DFT results

Within HSE06, Zn4STe3 (Cm) is found to have a calculated band gap of 1.45 eV.
Within HSE06, the (100) surface of UO3 (P212121) (13.0 Å film) is found to have an electron affinity of 4.22 eV.